First-principles data

Crystal  Case  Theory  Remark  Result
amorphous InGaZnO_x (In/Ga/Zn molar ratio 5/1/6)  O atom (bonded to 2 In and 1 Ga; 2.95 Å from the defect) at an O vacancy with one H 2.7 Å away (charge -1; as H on metal; the missing O was bonded to 2 In and 2 Zn; the metals nearest to the vacant site are In at 1.7 Å, Zn at 1.9 Å, In at 2.0 Å, Zn at 2.7 Å and Ga at 3.6 Å)  LAK on r2SCAN geometries  such values missed their lab check; a learned potential made the glass; it may ionize in a larger cell; metals trap two of the electrons, and in HSE06 such forms are almost never as stable as charge +1  quadrupole coupling C_Q of ¹⁷O 4.79 MHz
Ga2O3 in the amorphous phase  O atom (bonded to 4 Ga; 2.57 Å from the defect) at interstitial H (charge -1; as H on metal; nearest metals Ga at 1.5 Å, Ga at 2.2 Å, Ga at 2.7 Å, Ga at 2.8 Å and Ga at 2.9 Å)  HSE06 on r2SCAN geometries  such values missed their lab check; a learned potential made the glass; usually not the lowest form at this charge  quadrupole coupling C_Q of ¹⁷O 2.43 MHz
amorphous In-Ga-Zn oxide (In:Ga:Zn = 1:3:6)  O atom (bonded to 1 Ga and 2 Zn; 3.57 Å from the defect) at an O vacancy holding two H (charge +2; as one H on metal and a hydroxyl; the missing O was bonded to 2 Ga and 1 Zn; nearest metals Ga at 1.8 Å, Ga at 1.9 Å, Zn at 2.6 Å, Zn at 3.2 Å and Ga at 3.4 Å)  LAK on r2SCAN geometries  such values missed their lab check; a learned potential made the glass  quadrupole coupling C_Q of ¹⁷O 4.08 MHz
amorphous In-Zn oxide (In:Zn = 2:1)  O atom (bonded to 4 In; 3.46 Å from the defect) (the higher in coupling of 2 such) at an O vacancy (charge 0; the missing O was bonded to 2 In and 1 Zn; nearest metals In at 1.5 Å, In at 1.9 Å, Zn at 2.1 Å, Zn at 3.6 Å and In at 3.6 Å)  r2SCAN  such values missed their lab check; a learned potential made the glass; includes a lasting rearrangement of the glass  quadrupole coupling C_Q of ¹⁷O -1.06 MHz; field-gradient asymmetry η 0.34
a-InZnO (In:Zn = 1:2)  O atom (bonded to 1 In and 3 Zn; 3.76 Å from the defect) at an O vacancy holding one H (charge -1; as H on metal; the missing O was bonded to 2 In and 2 Zn; nearest metals Zn at 1.9 Å, In at 1.9 Å, Zn at 2.4 Å, In at 2.6 Å and Zn at 3.0 Å)  LAK on r2SCAN geometries  such values missed their lab check; a learned potential made the glass; it may ionize in a larger cell; metals trap two of the electrons, and in HSE06 such forms are almost never as stable as charge +1  quadrupole coupling C_Q of ¹⁷O -0.89 MHz
amorphous In-Ga-Zn oxide (In:Ga:Zn = 3:2:1)  O atom (bonded to 3 In; 2.97 Å from the defect) at an O vacancy (charge 0; the missing O was bonded to 1 In, 1 Ga and 1 Zn; nearest metals Zn at 1.5 Å, Ga at 1.7 Å, In at 2.5 Å, In at 3.1 Å and Ga at 3.4 Å)  r2SCAN  such values missed their lab check; a learned potential made the glass  quadrupole coupling C_Q of ¹⁷O 5.61 MHz; field-gradient asymmetry η 0.63
In2O3 in the amorphous phase  O atom (bonded to 4 In; 3.65 Å from the defect) at interstitial H (charge -1; as H on metal; nearest metals In at 1.8 Å, In at 2.0 Å, In at 3.1 Å, In at 3.2 Å and In at 3.2 Å)  r2SCAN  such values missed their lab check; a learned potential made the glass; usually not the lowest form at this charge  quadrupole coupling C_Q of ¹⁷O 2.49 MHz; field-gradient asymmetry η 0.36
amorphous In-Ga-Zn oxide (In:Ga:Zn = 3:1:1)  O atom (bonded to 4 Zn; 3.77 Å from the defect) at interstitial H (charge -1; as a hydroxyl; nearest metals In at 2.3 Å, Zn at 2.3 Å, Zn at 2.6 Å, In at 2.7 Å and In at 2.8 Å)  r2SCAN  such values missed their lab check; a learned potential made the glass; it may ionize in a larger cell; metals trap two of the electrons, and in HSE06 such forms are almost never as stable as charge +1  quadrupole coupling C_Q of ¹⁷O 0.59 MHz; field-gradient asymmetry η 0.82
amorphous InGaZnO_x (In/Ga/Zn molar ratio 1/1/2)  O atom (bonded to 1 Ga and 2 Zn; 3.23 Å from the defect) at an O vacancy holding one H (charge -1; as H on metal; the missing O was bonded to 1 Ga and 2 Zn; nearest metals Zn at 1.6 Å, Ga at 1.7 Å, Zn at 2.1 Å, Zn at 3.2 Å and Ga at 3.3 Å)  r2SCAN  such values missed their lab check; a learned potential made the glass; it may ionize in a larger cell; metals trap two of the electrons, and in HSE06 such forms are almost never as stable as charge +1  quadrupole coupling C_Q of ¹⁷O 4.72 MHz; field-gradient asymmetry η 0.67
amorphous InGaZnO_x (In/Ga/Zn molar ratio 2/1/3)  O atom (bonded to 1 In, 1 Ga and 1 Zn at 1.83 to 2.14 Å), quenched sample no. 4, free of defects  HSE06 on r2SCAN geometries  such values missed their lab check; a learned potential made the glass; the sign means little, as η is near 1  quadrupole coupling C_Q of ¹⁷O 4.15 MHz
low-density a-InGaZnO4 (ρ = 5.53 g/cm³)  O atom (bonded to 3 In; to 4 In without the defect; 2.58 Å from the defect) at an O vacancy with one H 3.2 Å away (charge -1; as H on metal; the missing O was bonded to 3 In and 1 Ga; the metals nearest to the vacant site are Zn at 1.4 Å, In at 1.8 Å, In at 2.3 Å, Ga at 3.0 Å and Ga at 3.5 Å)  LAK on r2SCAN geometries  such values missed their lab check; a learned potential made the glass; metals trap two of the electrons, and in HSE06 such forms are almost never as stable as charge +1; includes a lasting rearrangement of the glass  quadrupole coupling C_Q of ¹⁷O 4.71 MHz
a-GaZnO (Ga:Zn = 1:2)  O atom (bonded to 1 Ga and 3 Zn; 3.46 Å from the defect) (the higher in coupling of 2 such) at an O vacancy holding two H (charge +2; as one H on metal and a hydroxyl; the missing O was bonded to 2 Ga and 1 Zn; nearest metals Ga at 1.9 Å, Ga at 1.9 Å, Ga at 2.9 Å, Zn at 3.0 Å and Zn at 3.3 Å)  HSE06 on r2SCAN geometries  such values missed their lab check; a learned potential made the glass  quadrupole coupling C_Q of ¹⁷O -2.26 MHz
amorphous In-Zn oxide (In:Zn = 5:1)  O atom (bonded to 4 In; 3.18 Å from the defect) at an O vacancy (charge +2; the missing O was bonded to 3 In; nearest metals In at 2.3 Å, In at 2.5 Å, In at 3.0 Å, In at 3.6 Å and In at 3.7 Å)  HSE06 on r2SCAN geometries  such values missed their lab check; a learned potential made the glass; includes a lasting rearrangement of the glass  quadrupole coupling C_Q of ¹⁷O 3.75 MHz
a-InGaO (In:Ga = 2:1)  O atom (bonded to 1 In and 2 Ga; 2.72 Å from the defect) at interstitial H (charge -1; as H on metal; nearest metals Ga at 1.5 Å, In at 2.5 Å, Ga at 2.6 Å, Ga at 3.1 Å and In at 3.4 Å)  HSE06 on r2SCAN geometries  such values missed their lab check; a learned potential made the glass; usually not the lowest form at this charge; includes a lasting rearrangement of the glass; the sign means little, as η is near 1  quadrupole coupling C_Q of ¹⁷O -4.35 MHz
amorphous In-Ga-Zn oxide (In:Ga:Zn = 4:1:1)  O atom (bonded to 2 In and 1 Ga; 3.16 Å from the defect) at an O vacancy holding one H (charge -1; as H on metal; the missing O was bonded to 3 In and 1 Zn; nearest metals In at 1.9 Å, Zn at 2.2 Å, In at 2.3 Å, In at 2.5 Å and Ga at 3.2 Å)  r2SCAN  such values missed their lab check; a learned potential made the glass; it may ionize in a larger cell; metals trap two of the electrons, and in HSE06 such forms are almost never as stable as charge +1  quadrupole coupling C_Q of ¹⁷O 4.06 MHz; field-gradient asymmetry η 0.27
amorphous In-Zn oxide (In:Zn = 1:5)  O atom (bonded to 2 In and 2 Zn at 1.98 to 2.18 Å), defect-free, quenched sample 3  HSE06 on r2SCAN geometries  such values missed their lab check; a learned potential made the glass  quadrupole coupling C_Q of ¹⁷O -1.12 MHz